Computed values

We ran optB88-vdW on a two-dimensional crystal of RhPoBr [C2/m, monoclinic] (2 layers) and found that its electron affinity χ is 4.29 eV.

We ran hybrid DFT (HSE06) on Ag$_{2}$MnCr$_{2}$S$_{6}$(010) [C2/m, monoclinic] (5.1 Å film) (remark: doubtful) and found that its electron affinity χ is 4.63 eV.

We ran r2SCAN+D3(BJ) on a two-dimensional crystal of In$_{8}$TeS$_{2}$Se$_{5}$ [Pm, monoclinic] (1 layer) (remark: doubtful) and found that its electron affinity χ is 4.12 eV.

We ran hybrid DFT (HSE06) on BeZnSe$_{2}$(010) [Pmc2$_{1}$, orthorhombic] (19.8 Å film) and found that its electron affinity χ is 2.78 eV.